Compound & Space group & System & Theory & Remark & Result & experiment \\
\hline
KBe4As3 & P4/mmm & - & LMBJ & - & calculated E_gap 1.00 eV & - \\
Nb2Ti & Cmcm, No. 63 & under biaxial strain of +1% in the (100) plane & GGA-PBEsol & - & electronic DOS in a window of about ±0.2 eV centered on the Fermi energy 1.579 states/eV per atom; strain energy 2.139 meV per atom; mean in-plane stress (negative in compression) 1.776 GPa & - \\
V4S6TeSe & P1, No. 1 & - & r2SCAN+D3(BJ) & - & electronic DOS in a window of about ±0.4 eV centered on the Fermi energy 0.286 states/eV per atom; spin polarisation of the electronic states near the Fermi level -43.41 %; largest local magnetic moment (spin contribution) 1.097 Bohr magnetons & - \\
B8P6SbAs & Amm2, No. 38 & -3.6% uniaxial deformation along [001] & TM & - & orientationally averaged effective hole mass (harmonic average) 0.390 m_0 & - \\
ZnPbSe2 & I-42d, No. 122 & - & GGA-PBEsol & - & V/N 25.6 Å³/atom & - \\
AuAg2K3As2 & C2/m, No. 12 & - & r²SCAN & - & orientationally averaged effective hole mass (harmonic average) 0.481 m_0 & - \\
Pb2PdAgPt4 & I4/mmm, No. 139 & - & GGA-PBEsol & - & electronic DOS in a window of about ±0.2 eV centered on the Fermi energy 0.478 states/eV per atom & - \\
MoSeTe & C2/m, No. 12 & - & SevenNet-0 (machine-learned potential) & doubtful: it includes the strain energy of another functional's geometry & relative total energy (P1 phase taken as zero) -50.51 meV per atom & - \\
BiSrCs & P4/nmm, No. 129 & - & DFT-LDA & - & arithmetic mean of the Voigt and Reuss shear moduli 7.21 GPa; Young's modulus (Voigt–Reuss–Hill average) 18.94 GPa; C11 30.58 GPa; C12 6.53 GPa; C13 12.63 GPa & - \\
beta-TaNO & P2_1/c, No. 14 & shear strain of +1.5% between the [001] and [010] directions & HSE & - & average distance from each atom to its closest neighbor 2.022 angstrom; shortest Ta nearest-neighbour distance 2.005 angstrom; longest Ta–neighbour distance in the first coordination sphere 2.179 angstrom & - \\
Ni3TiGe2 & P6_3/mmc, No. 194 & -2.4% uniaxial deformation along [0001] & r²SCAN & - & lattice parameter a 4.028 angstrom; lattice parameter c 10.60 angstrom; D_calc 8.232 g cm⁻³; average distance from each atom to its closest neighbor 2.431 angstrom; shortest Ti nearest-neighbour distance 2.650 angstrom; longest Ti–neighbour distance in the first coordination sphere 2.799 angstrom & - \\
CuAg2SiO4 & I-4, No. 82 & - & HSE & - & largest local magnetic moment (spin contribution) 0.661 Bohr magnetons & - \\
Si & Pm-3m & - & WC & - & electronic DOS in a window of about ±0.2 eV centered on the Fermi energy 0.424 states/eV per atom & - \\
Ni2CoNb3Si3 & P3m1, No. 156 & - & MS-B86bl & doubtful: it includes the strain energy of another functional's geometry & formation energy from the elements -0.12 eV atom⁻¹ & - \\
Mg6Cd2Zn4Te3Se9 & Pm & - & GGA-PBEsol & - & orientationally averaged effective hole mass (harmonic average) 0.349 m_0; median energy of optical excitations 5.053 eV & - \\
Co5USi3 & P4/mmm, No. 123 & ε_biax = +2.25% in the (001) plane, all other strains zero & GGA-PBEsol & - & average distance from each atom to its closest neighbor 2.399 angstrom; shortest Si nearest-neighbour distance 2.295 angstrom & - \\
ScRh5Sb & P4/mmm & - & GGA-PBEsol & - & electronic DOS in a window of about ±0.2 eV centered on the Fermi energy 1.098 states/eV per atom & - \\
Cd6S5Te & R3, No. 146 & - & GGA-PBEsol & - & orientationally averaged effective hole mass (harmonic average) 0.308 m_0 & - \\
RaZn2P2 & P-3m1 & - & r²SCAN & - & orientationally averaged effective hole mass (harmonic average) 0.234 m_0 & - \\
Ir2FeCr & Pmmm, No. 47 & - & GGA-PBEsol & - & lowest q = 0 optical phonon frequency ν_opt (minus sign if imaginary) 106.6 cm-1 & - \\
SrGeBr6 & R-3m, No. 166 & - & GGA-PBEsol & doubtful: it relaxed to a cell whose proportions differ from the given one's by over 8% & lowest q = 0 optical phonon frequency ν_opt (minus sign if imaginary) -49.42 cm-1 & - \\
C14H10N4S4 & C2/m, No. 12 & -2.4% uniaxial deformation along [001] & r2SCAN+D3(BJ) & - & V/N 10.7 Å³/atom & - \\
Mg3Cu2Zn2P4 & P-3m1 & - & r²SCAN & - & lattice parameter a 3.910 angstrom; lattice parameter c 13.48 angstrom; D_calc 4.231 g cm⁻³; average distance from each atom to its closest neighbor 2.452 angstrom; shortest Zn nearest-neighbour distance 2.392 angstrom; longest Zn–neighbour distance in the first coordination sphere 2.854 angstrom & - \\
C26H26S2 & P-1, No. 2 & under 3 GPa pressure & optB88-vdW & doubtful & electron effective mass m* 2.43 m_0 & - \\
NpTe2 & P4/nmm & - & r²SCAN & - & formation energy from the elements -1.21 eV atom⁻¹ & - \\
Zn5SnS2Se4 & C2/m, No. 12 & - & PET-MAD-S 1.6 (machine-learned potential) & - & lowest q = 0 optical phonon frequency ν_opt (minus sign if imaginary) -63.64 cm-1 & - \\
Cu4Ti3SiGe & P-62c, No. 190 & - & r²SCAN & - & V/N 13.8 Å³/atom & - \\
TiZr4N5 & R-3m, No. 166 & - & rMS-RPBEl & - & electronic DOS in a window of about ±0.2 eV centered on the Fermi energy 0.359 states/eV per atom & - \\
GaIn2Mg3Ba3 & P-62m, No. 189 & under biaxial strain of +2% in the (11-20) plane & AM05 & - & calculated E_gap 0.00 eV & - \\
GeSe & Pmma & - & rev-vdW-DF2 & - & formation energy from the elements -0.13 eV atom⁻¹ & GeSe (Pnma): formation enthalpy -50.3 kJ/mol, or -0.26066 eV/atom (298.15 K) \\
InAlCu2O4 & R-3m, No. 166 & - & GGA-PBEsol & - & arithmetic mean of the Voigt and Reuss shear moduli 49.08 GPa; Young's modulus (Voigt–Reuss–Hill average) 132.9 GPa; C11 199.3 GPa; C12 86.41 GPa; C13 112.0 GPa & - \\
CH4N2Se & Pmc2_1, No. 26 & - & HSE06+D3 & - & calculated min. direct gap 4.034 eV; orientationally averaged effective hole mass (harmonic average) 1.133 m_0 & - \\